Relaxed structures from a DFT study of these cases:
- an O vacancy with added 2 F near the interface of Al2O3 on Si(001)
- an O vacancy near the interface of Al2O3 on Si(001)

They can include metastable forms and reference structures, such as a clean host or a free molecule. Learned potentials proposed many of the starting structures, and made any amorphous part.

A periodic cell (Al54F2H4O92Si104), relaxed in r2SCAN:
256
Lattice="10.8885 0 0 0 10.8885 0 0.0498 0.3116 31.9149" pbc="T T T"
O 1.429 4.244 0.027
O 4.021 7.097 0.106
Si 0.215 5.292 0.516
Si 5.095 5.929 0.536
Si 5.994 10.421 0.499
Si 8.355 2.576 0.553
Si 7.727 8.761 0.637
Si 10.678 0.435 0.682
Si 2.548 3.192 0.677
Si 3.028 8.254 0.721
Si 6.85 1.335 1.839
Si 1.363 6.96 1.797
Si 6.795 6.977 1.837
Si 1.422 1.55 1.94
Si 9.55 4.166 1.871
Si 9.479 9.696 1.883
Si 4.089 4.342 1.97
Si 4.3 9.678 2.002
Si 5.5 2.844 3.141
Si 2.829 0.161 3.221
Si 8.193 5.594 3.154
Si 0.023 8.316 3.166
Si 8.193 0.138 3.344
Si 10.887 2.856 3.308
Si 2.693 5.661 3.299
Si 5.534 8.27 3.369
Si 6.842 4.223 4.531
Si 1.405 9.682 4.537
Si 4.14 1.544 4.585
Si 1.369 4.25 4.629
Si 9.544 6.962 4.552
Si 9.555 1.506 4.669
Si 4.093 6.961 4.66
Si 6.869 9.645 4.699
Si 5.479 5.567 5.936
Si 0.061 0.133 5.951
Si 5.475 0.165 5.969
Si 2.757 2.882 5.953
Si 8.183 2.9 5.96
Si 0.009 5.619 5.955
Si 2.739 8.347 5.962
Si 8.234 8.288 6.003
Si 1.401 1.509 7.319
Si 6.835 1.53 7.324
Si 4.12 4.234 7.308
Si 9.548 4.254 7.322
Si 6.834 6.929 7.324
Si 1.388 6.976 7.315
Si 4.102 9.694 7.325
Si 9.596 9.676 7.325
Si 2.749 0.152 8.691
Si 8.219 0.163 8.658
Si 0.022 2.875 8.671
Si 5.468 2.888 8.673
Si 2.764 5.605 8.655
Si 8.198 5.594 8.697
Si 0.048 8.331 8.687
Si 5.471 8.317 8.669
Si 4.11 1.526 10.018
Si 6.838 4.226 10.043
Si 1.392 4.253 10.009
Si 4.12 6.946 10.044
Si 9.563 6.987 10.027
Si 6.854 9.692 10.008
Si 9.547 1.52 10.059
Si 1.387 9.683 10.063
Si 5.513 0.196 11.348
Si 10.901 0.151 11.423
Si 2.738 2.877 11.359
Si 8.162 2.866 11.431
Si 0.032 5.624 11.363
Si 5.523 5.607 11.404
Si 2.74 8.295 11.396
Si 8.211 8.347 11.388
Si 4.159 9.697 12.631
Si 1.363 1.552 12.744
Si 4.158 4.189 12.687
Si 9.524 4.303 12.705
Si 6.818 1.495 12.836
Si 1.365 6.945 12.782
Si 6.906 6.977 12.773
Si 9.528 9.69 12.809
Si 2.81 5.527 14.003
Si 5.512 8.389 14.014
Si 2.786 11.011 13.966
Si 10.823 2.943 14.053
Si 5.429 2.873 14.177
Si 8.265 5.637 14.191
Si 10.856 8.296 14.168
Si 8.166 11.023 14.233
Si 4.138 7.001 15.238
Si 1.41 9.728 15.332
Si 1.419 4.21 15.359
Si 3.996 1.447 15.475
Si 9.468 1.653 15.52
Si 6.807 4.298 15.489
Si 6.792 9.591 15.593
Si 9.601 6.955 15.711
Si 0.432 0.623 16.444
F 6.766 1.438 16.54
Si 2.123 2.3 16.559
Si 2.699 8.229 16.57
Si 5.646 5.946 16.657
Si 5.566 0.328 16.839
Si 0.57 5.858 16.774
Si 8.207 3.136 16.979
Si 7.939 8.09 17.035
O 1.594 7.117 17.102
F 9.345 4.22 17.366
O 6.778 6.941 17.383
O 3.63 8.826 17.746
H 4.846 5.362 17.757
H 0.175 0.281 17.87
O 2.231 2.41 18.218
O 0.659 5.128 18.244
O 8.444 8.789 18.4
O 5.613 0.509 18.489
O 7.603 2.794 18.498
Al 7.187 1.129 19.315
Al 1.17 3.646 19.291
Al 1.798 0.915 19.351
O 1.655 10.084 19.392
O 8.872 0.595 19.465
Al 3.661 8.543 19.458
O 2.593 4.676 19.711
O 0.46 2.053 19.763
O 7.902 5.574 19.796
Al 1.235 6.085 19.776
O 5.32 7.675 19.768
O 5.546 4.661 19.878
Al 8.635 9.679 19.929
Al 6.277 6.244 20.05
O 2.272 7.562 19.996
O 10.712 7.214 20.09
Al 7.28 3.756 20.189
Al 4.853 0.591 20.422
O 3.167 1.262 20.425
Al 0.868 8.811 20.37
O 6.959 10.356 20.439
O 6.206 2.068 20.457
O 4.402 9.759 20.513
Al 9.869 1.575 20.587
O 0.298 4.679 20.573
Al 9.105 6.631 20.618
Al 4.003 4.443 20.671
O 10.181 9.663 20.795
Al 5.975 8.931 20.93
O 8.821 2.961 20.966
O 8.069 8.127 21.031
O 4.214 3.153 21.842
O 6.191 6.498 21.831
O 3.466 5.567 22.03
O 10.552 0.932 22.091
Al 3.025 1.84 22.113
O 6.905 3.994 22.076
O 1.381 9.188 22.122
O 5.07 0.779 22.247
Al 10.509 4.629 22.162
O 9.08 5.704 22.161
Al 5.829 2.49 22.34
O 1.681 3.097 22.369
Al 10.655 10.02 22.543
O 6.205 9.155 22.726
Al 8.382 3.091 22.838
Al 4.73 6.496 22.79
Al 8.21 8.418 22.854
O 7.39 1.654 22.985
Al 2.273 4.643 22.979
Al 6.687 10.923 23.02
O 0.813 5.649 23.063
Al 7.243 5.551 23.1
O 10.002 8.257 23.137
O 10.131 3.246 23.218
O 4.009 7.997 23.233
O 2.147 0.848 23.264
Al 0.544 1.945 23.344
O 8.369 10.175 23.312
Al 2.436 8.762 23.42
O 5.517 5.569 24.044
Al 0.048 7.013 23.973
O 7.674 7.137 23.95
O 5.354 2.731 24.147
O 8.04 4.324 24.245
Al 4.967 9.186 24.31
O 10.842 10.642 24.296
O 3.026 4.149 24.474
O 1.488 7.838 24.601
O 5.78 10.786 24.626
O 3.189 9.757 24.73
Al 4.778 4.226 24.8
Al 9.199 10.411 24.883
Al 2.004 0.401 25.026
Al 5.017 1.36 25.174
O 0.986 2.101 25.175
O 10.273 6.133 25.347
Al 8.881 5.044 25.577
Al 7.399 7.652 25.638
O 5.703 8.245 25.642
O 3.352 1.528 25.655
O 8.585 8.986 25.745
Al 2.293 3.124 25.835
O 8.57 0.558 26.207
Al 2.004 8.437 26.229
O 7.716 6.063 26.43
O 1.42 10.209 26.469
O 4.509 4.335 26.56
O 1.846 4.88 26.587
O 5.812 1.937 26.651
O 9.871 4.198 26.798
O 3.464 7.419 26.778
Al 0.278 5.727 26.924
Al 3.387 5.687 27.1
Al 7.342 1.322 27.181
O 0.796 7.502 27.197
Al 5.19 8.086 27.425
Al 8.223 9.712 27.392
O 2.718 2.848 27.73
Al 4.708 2.844 27.745
O 7.224 8.254 27.689
Al 0.392 10.826 27.776
Al 9.657 2.952 27.979
O 9.925 9.691 28.007
O 7.944 2.627 28.154
Al 7.599 6.553 28.161
O 7.053 10.852 28.241
O 10.608 1.5 28.326
O 5.637 6.506 28.264
O 4.673 9.412 28.369
O 9.424 6.858 28.518
Al 10.638 8.097 28.507
O 0.496 5.205 28.689
O 4.399 1.331 28.83
Al 1.888 4.167 28.857
O 3.304 5.245 28.876
Al 2.671 1.51 28.965
O 5.593 3.748 29.005
O 1.776 10.906 28.958
Al 5.439 10.731 29.131
O 7.946 5.198 29.285
Al 4.995 5.377 29.439
Al 7.287 3.605 29.531
Al 9.792 5.384 29.615
O 9.873 3.488 29.671
O 1.616 2.674 29.892
O 0.564 8.534 29.914
Al 10.824 2.057 30.181
Al 1.377 9.914 30.398
O 5.7 10.891 30.846
O 0.358 0.406 31.03
O 5.534 5.566 31.045
O 7.526 3.145 31.157
O 10.261 5.999 31.163
H 8.194 8.699 31.165
H 3.414 2.889 31.508
O 2.61 9.626 31.516
O 9.775 1.985 31.886

A periodic cell (Al54F2H4O92Si104, charge +2), relaxed in r2SCAN:
256
Lattice="10.8885 0 0 0 10.8885 0 0.0498 0.3116 31.9149" pbc="T T T"
O 1.441 4.247 0.035
O 4.017 7.094 0.108
Si 8.359 2.575 0.539
Si 0.224 5.293 0.511
Si 5.091 5.923 0.522
Si 5.996 10.418 0.482
Si 7.728 8.754 0.619
Si 10.68 0.433 0.663
Si 2.554 3.185 0.671
Si 3.027 8.256 0.707
Si 6.853 1.332 1.825
Si 1.367 6.959 1.79
Si 6.793 6.973 1.822
Si 1.421 1.545 1.932
Si 9.553 4.162 1.859
Si 9.477 9.69 1.866
Si 4.088 4.339 1.967
Si 4.304 9.674 1.991
Si 5.5 2.833 3.131
Si 8.191 5.586 3.143
Si 2.828 0.153 3.212
Si 0.019 8.312 3.156
Si 8.19 0.129 3.331
Si 10.885 2.849 3.3
Si 2.689 5.657 3.295
Si 5.532 8.259 3.36
Si 6.84 4.214 4.515
Si 9.541 6.955 4.535
Si 1.403 9.673 4.523
Si 4.138 1.536 4.573
Si 1.364 4.243 4.618
Si 4.089 6.955 4.649
Si 9.552 1.496 4.653
Si 6.864 9.637 4.684
Si 0.055 0.12 5.945
Si 2.753 2.87 5.948
Si 5.477 5.553 5.931
Si 5.468 0.153 5.97
Si 8.178 2.889 5.956
Si 10.89 5.609 5.954
Si 2.732 8.338 5.962
Si 8.23 8.276 5.998
Si 1.393 1.497 7.303
Si 6.83 1.518 7.312
Si 4.113 4.223 7.295
Si 9.539 4.243 7.313
Si 6.828 6.918 7.308
Si 1.379 6.966 7.305
Si 4.092 9.683 7.322
Si 9.589 9.664 7.312
Si 2.729 0.14 8.701
Si 8.214 0.148 8.663
Si 0.016 2.859 8.673
Si 5.459 2.872 8.676
Si 2.757 5.59 8.657
Si 8.186 5.583 8.703
Si 0.037 8.318 8.693
Si 5.466 8.3 8.672
Si 4.099 1.51 10.012
Si 1.384 4.235 10.001
Si 6.827 4.209 10.036
Si 4.113 6.931 10.036
Si 9.55 6.975 10.024
Si 6.849 9.675 10.001
Si 9.544 1.505 10.054
Si 1.365 9.673 10.068
Si 5.501 0.173 11.354
Si 2.724 2.855 11.378
Si 8.159 2.85 11.438
Si 0.024 5.604 11.367
Si 5.502 5.581 11.422
Si 2.736 8.284 11.401
Si 8.2 8.332 11.411
Si 10.879 0.136 11.462
Si 4.149 9.682 12.635
Si 4.142 4.159 12.699
Si 9.521 4.281 12.698
Si 1.363 1.527 12.767
Si 6.805 1.479 12.821
Si 1.359 6.933 12.764
Si 6.893 6.946 12.77
Si 9.482 9.691 12.844
Si 2.778 5.502 14.026
Si 5.493 8.363 14.036
Si 2.824 11.008 14.02
Si 10.798 2.912 14.081
Si 5.433 2.845 14.194
Si 8.257 5.604 14.201
Si 10.865 8.29 14.164
Si 8.079 11.008 14.297
Si 4.138 6.949 15.233
Si 1.415 9.713 15.334
Si 1.411 4.162 15.369
Si 4.073 1.433 15.535
Si 9.436 1.609 15.532
Si 6.798 4.252 15.49
Si 9.609 6.944 15.659
Si 6.687 9.578 15.656
Si 0.416 0.591 16.46
Si 2.145 2.261 16.598
Si 2.694 8.189 16.583
Si 5.657 5.917 16.675
Si 0.555 5.828 16.793
Si 8.271 3.168 16.99
Si 7.971 8.081 17.022
F 9.414 4.293 17.145
O 1.577 7.087 17.056
Si 5.325 11.022 17.125
O 6.836 6.904 17.299
F 6.891 0.802 17.541
H 4.88 5.351 17.794
O 3.643 8.736 17.754
H 0.103 0.241 17.867
O 2.257 2.37 18.24
O 0.64 5.112 18.251
O 8.552 8.77 18.342
O 7.788 2.884 18.513
O 4.777 0.359 18.614
Al 1.173 3.637 19.306
O 1.552 10.044 19.289
Al 1.712 0.865 19.353
Al 7.262 1.117 19.35
Al 3.732 8.362 19.463
O 8.924 0.615 19.577
O 5.423 7.635 19.634
O 0.416 2.069 19.687
O 2.596 4.665 19.689
O 7.93 5.578 19.812
Al 1.222 6.055 19.823
O 5.539 4.661 19.877
Al 8.665 9.671 19.889
O 2.275 7.509 19.981
Al 6.296 6.203 20.072
O 10.716 7.194 20.101
O 6.891 10.281 20.115
Al 7.37 3.769 20.232
Al 4.553 0.329 20.434
O 6.395 2.178 20.41
Al 0.869 8.797 20.362
O 2.959 1.113 20.565
Al 9.899 1.639 20.642
O 0.309 4.658 20.589
Al 4 4.426 20.664
Al 9.121 6.628 20.667
O 4.329 9.5 20.669
O 10.177 9.619 20.796
Al 6.051 8.854 20.89
O 8.054 8.142 21.009
O 8.944 3.074 21.071
O 4.174 3.062 21.745
O 6.161 6.546 21.822
O 10.649 0.93 22.045
O 3.459 5.529 22.041
O 5.193 0.704 22.077
Al 2.869 1.906 22.136
O 6.901 4.019 22.091
O 1.392 9.211 22.109
Al 5.833 2.453 22.22
Al 10.481 4.515 22.176
O 9.087 5.693 22.195
O 1.579 3.122 22.416
Al 10.647 10.029 22.523
O 6.275 9.155 22.677
Al 4.706 6.496 22.796
Al 8.35 3.111 22.933
Al 8.191 8.45 22.859
O 7.386 1.661 22.974
Al 2.223 4.658 23.006
Al 6.69 10.929 22.998
O 0.765 5.639 23.056
Al 7.231 5.568 23.121
O 9.994 8.291 23.145
O 4.017 8.006 23.252
O 8.38 10.214 23.272
O 2.182 0.875 23.359
O 10.096 3.185 23.356
Al 2.445 8.792 23.416
Al 0.465 1.829 23.498
O 5.511 5.572 24.036
Al 10.921 7.019 23.959
O 7.672 7.155 23.951
O 5.316 2.715 24.056
O 8.002 4.347 24.289
Al 4.972 9.184 24.32
O 10.779 10.798 24.25
O 3.02 4.136 24.463
O 1.479 7.862 24.578
O 5.767 10.797 24.575
Al 4.777 4.208 24.763
O 3.212 9.758 24.756
Al 9.168 10.469 24.862
Al 2.124 0.439 25.11
Al 5.067 1.389 25.156
O 1.031 2.078 25.29
O 10.272 6.158 25.352
Al 8.888 5.065 25.593
Al 7.418 7.675 25.645
O 5.723 8.267 25.646
O 3.43 1.56 25.727
O 8.582 9.032 25.721
Al 2.316 3.16 25.872
O 8.578 0.597 26.205
Al 2.016 8.444 26.211
O 7.729 6.09 26.44
O 1.428 10.221 26.45
O 4.507 4.338 26.53
O 5.87 1.99 26.615
O 1.857 4.91 26.573
O 9.885 4.227 26.812
O 3.481 7.433 26.763
Al 0.291 5.749 26.923
Al 3.399 5.704 27.085
Al 7.37 1.358 27.194
O 0.811 7.522 27.191
Al 5.199 8.102 27.422
Al 8.238 9.74 27.383
Al 4.727 2.857 27.714
O 7.248 8.281 27.685
O 2.729 2.886 27.751
Al 0.402 10.858 27.752
Al 9.678 2.982 27.99
O 9.943 9.716 27.993
O 7.97 2.651 28.175
Al 7.617 6.581 28.168
O 7.065 10.878 28.237
O 10.622 1.524 28.334
O 5.658 6.532 28.267
O 4.681 9.424 28.369
O 9.441 6.881 28.525
Al 10.654 8.122 28.498
O 0.516 5.225 28.695
O 4.422 1.347 28.802
Al 1.908 4.192 28.876
O 3.319 5.276 28.868
O 1.79 10.93 28.942
Al 2.694 1.532 28.96
O 5.605 3.766 28.984
Al 5.452 10.748 29.112
O 7.96 5.223 29.299
Al 5.008 5.392 29.421
Al 7.293 3.632 29.528
Al 9.809 5.407 29.613
O 9.897 3.51 29.689
O 1.643 2.688 29.911
O 0.575 8.547 29.915
Al 10.848 2.07 30.165
Al 1.394 9.929 30.374
O 5.694 10.9 30.838
O 0.371 0.417 31.023
O 5.53 5.556 31.041
O 7.52 3.157 31.159
O 10.268 6.015 31.172
H 8.201 8.683 31.154
H 3.436 2.878 31.521
O 2.608 9.642 31.522
O 9.774 1.983 31.891

A periodic cell (Al54F2H4O92Si104), relaxed in r2SCAN:
256
Lattice="10.8885 0 0 0 10.8885 0 0.0498 0.3116 31.9149" pbc="T T T"
O 1.445 4.249 0.03
O 4.028 7.1 0.102
Si 8.365 2.582 0.547
Si 0.231 5.3 0.521
Si 5.099 5.928 0.528
Si 5.997 10.436 0.492
Si 7.728 8.77 0.636
Si 10.689 0.44 0.68
Si 2.557 3.196 0.691
Si 3.037 8.262 0.71
Si 6.856 1.347 1.837
Si 1.373 6.972 1.798
Si 6.795 6.982 1.836
Si 9.557 4.173 1.868
Si 9.482 9.704 1.883
Si 1.423 1.557 1.951
Si 4.095 4.352 1.978
Si 4.303 9.689 1.996
Si 5.505 2.851 3.145
Si 2.833 0.166 3.228
Si 8.196 5.6 3.155
Si 0.025 8.323 3.168
Si 8.194 0.147 3.345
Si 10.886 2.865 3.314
Si 2.696 5.672 3.304
Si 5.532 8.279 3.369
Si 6.845 4.231 4.538
Si 1.406 9.687 4.544
Si 4.143 1.554 4.591
Si 1.369 4.262 4.635
Si 9.545 6.97 4.555
Si 9.553 1.515 4.676
Si 4.092 6.972 4.666
Si 6.866 9.656 4.704
Si 5.479 5.576 5.941
Si 0.059 0.14 5.956
Si 5.473 0.176 5.983
Si 2.757 2.892 5.957
Si 8.182 2.907 5.973
Si 10.895 5.628 5.965
Si 8.232 8.298 6.006
Si 2.735 8.351 5.974
Si 1.399 1.518 7.322
Si 6.836 1.538 7.344
Si 4.117 4.245 7.316
Si 9.544 4.264 7.336
Si 6.83 6.94 7.328
Si 1.381 6.983 7.332
Si 4.094 9.704 7.337
Si 9.592 9.685 7.333
Si 2.731 0.156 8.704
Si 8.221 0.165 8.679
Si 0.023 2.881 8.677
Si 5.462 2.901 8.685
Si 2.762 5.613 8.67
Si 8.189 5.609 8.708
Si 0.037 8.342 8.704
Si 5.47 8.332 8.675
Si 4.109 1.521 10.02
Si 1.392 4.25 10.022
Si 4.111 6.977 10.049
Si 9.545 7.005 10.046
Si 6.856 9.689 10.034
Si 9.555 1.528 10.074
Si 6.824 4.25 10.058
Si 1.361 9.698 10.093
Si 5.507 0.194 11.358
Si 2.738 2.856 11.366
Si 8.161 2.878 11.422
Si 0.026 5.636 11.355
Si 5.51 5.651 11.416
Si 2.736 8.324 11.413
Si 8.197 8.348 11.444
Si 10.874 0.155 11.481
Si 4.146 4.21 12.655
Si 9.515 4.317 12.69
Si 4.158 9.714 12.67
Si 1.39 1.527 12.784
Si 6.821 1.506 12.822
Si 1.347 6.965 12.769
Si 6.875 6.994 12.845
Si 9.475 9.71 12.896
Si 10.828 2.954 14.011
Si 2.774 5.519 13.963
Si 2.85 0.146 14.063
Si 5.481 2.94 14.115
Si 5.48 8.43 14.102
Si 8.259 5.613 14.212
Si 10.871 8.312 14.188
Si 8.056 0.163 14.335
Si 4.12 6.926 15.217
Si 1.373 4.236 15.333
Si 1.478 9.668 15.397
Si 4.1 1.634 15.47
Si 9.522 1.658 15.486
Si 6.847 4.233 15.542
Si 9.536 6.994 15.688
Si 6.597 9.712 15.795
Si 0.49 0.626 16.381
Si 2.135 2.354 16.515
Si 2.659 8.035 16.62
Si 5.648 5.897 16.651
Si 0.429 5.804 16.759
Si 8.127 2.855 17.02
Si 7.884 8.126 17.045
Si 4.957 0.212 17.137
O 1.488 7.004 17.167
O 6.789 6.909 17.322
F 7.223 1.453 17.515
F 3.389 10.768 17.5
H 4.838 5.327 17.744
H 0.192 0.371 17.823
O 3.675 8.364 17.813
O 2.179 2.393 18.182
O 0.401 5.01 18.191
O 8.481 8.757 18.402
O 8.414 3.414 18.477
O 5.34 0.505 18.76
Al 1.65 0.822 19.207
Al 1.061 3.614 19.229
O 1.488 9.995 19.284
Al 7.062 0.875 19.424
Al 3.749 8.189 19.511
O 8.82 0.598 19.584
O 2.494 4.669 19.595
O 0.387 2.022 19.683
Al 1.159 6.038 19.749
O 5.464 7.591 19.69
O 5.408 4.707 19.817
O 7.951 5.599 19.883
Al 8.67 9.617 19.942
Al 6.289 6.125 20.093
O 10.695 7.207 20.082
O 2.251 7.448 20.072
Al 7.732 3.771 20.164
O 6.661 2.315 20.299
O 6.951 10.171 20.347
Al 4.464 0.244 20.413
Al 0.867 8.769 20.373
O 2.908 1.057 20.465
Al 9.88 1.568 20.629
Al 3.906 4.422 20.57
O 0.265 4.677 20.559
O 4.31 9.433 20.646
Al 9.152 6.61 20.728
O 10.181 9.619 20.829
Al 6.048 8.739 20.975
O 8.101 8.089 21.099
O 9.132 3.105 21.182
O 4.151 3.015 21.612
O 6.164 6.552 21.842
O 5.276 0.735 21.908
Al 2.791 1.915 22.022
O 3.445 5.481 22.016
O 10.637 0.915 22.062
Al 5.885 2.503 22.058
O 6.975 4.038 22.062
O 1.399 9.209 22.127
Al 10.489 4.4 22.153
O 1.522 3.139 22.348
O 9.125 5.666 22.256
Al 10.663 10.022 22.534
O 6.228 9.129 22.739
Al 4.691 6.442 22.777
O 7.401 1.656 22.912
Al 8.235 8.423 22.897
Al 6.7 10.923 22.909
Al 8.361 3.104 22.992
Al 2.205 4.641 22.982
O 0.754 5.599 23.058
Al 7.249 5.557 23.118
O 10.023 8.289 23.19
O 2.19 0.917 23.329
O 4.009 7.949 23.252
O 8.373 10.196 23.263
Al 2.452 8.746 23.413
Al 0.435 1.782 23.538
O 10.099 3.154 23.479
O 5.32 2.721 23.963
O 5.508 5.558 24.031
Al 0.039 6.973 23.953
O 7.684 7.136 23.975
O 7.972 4.329 24.327
Al 5.004 9.173 24.272
O 10.767 10.81 24.261
O 3.01 4.1 24.429
O 5.764 10.821 24.499
O 1.491 7.826 24.585
Al 4.77 4.183 24.72
O 3.233 9.765 24.694
Al 9.15 10.473 24.85
Al 2.184 0.435 25.084
Al 5.103 1.415 25.087
O 1.062 2.035 25.316
O 10.272 6.147 25.364
Al 8.888 5.055 25.602
O 5.726 8.284 25.647
O 3.476 1.567 25.706
Al 7.415 7.67 25.656
O 8.571 9.038 25.715
Al 2.333 3.15 25.863
O 8.578 0.606 26.193
Al 2.01 8.42 26.213
O 1.468 10.206 26.434
O 4.5 4.324 26.495
O 1.865 4.907 26.546
O 7.736 6.089 26.453
O 5.895 2.01 26.566
O 9.89 4.217 26.82
O 3.484 7.426 26.761
Al 0.299 5.732 26.92
Al 3.405 5.691 27.067
Al 7.373 1.363 27.181
O 0.813 7.509 27.195
Al 5.198 8.102 27.417
Al 8.244 9.743 27.376
Al 4.738 2.849 27.681
O 2.737 2.883 27.742
O 7.26 8.28 27.688
Al 0.427 10.856 27.731
Al 9.687 2.969 27.996
O 9.958 9.716 27.963
O 7.976 2.642 28.179
Al 7.625 6.58 28.177
O 7.066 10.88 28.221
O 10.63 1.512 28.334
O 5.663 6.531 28.261
O 4.692 9.418 28.377
O 9.447 6.88 28.534
Al 10.655 8.123 28.494
O 0.53 5.218 28.688
O 4.438 1.342 28.772
Al 1.918 4.183 28.887
O 3.327 5.269 28.851
O 1.804 10.929 28.933
Al 2.709 1.53 28.954
O 5.61 3.765 28.96
Al 5.463 10.745 29.118
O 7.968 5.216 29.297
Al 5.012 5.391 29.418
Al 7.292 3.628 29.529
Al 9.821 5.401 29.618
O 9.915 3.507 29.685
O 1.655 2.68 29.904
O 0.574 8.566 29.902
Al 10.856 2.066 30.181
Al 1.401 9.937 30.377
O 5.706 10.918 30.836
O 0.388 0.422 31.031
O 5.529 5.558 31.036
O 7.535 3.155 31.152
O 10.288 6.017 31.165
H 8.197 8.707 31.166
H 3.431 2.886 31.531
O 2.631 9.631 31.498
O 9.784 1.986 31.884
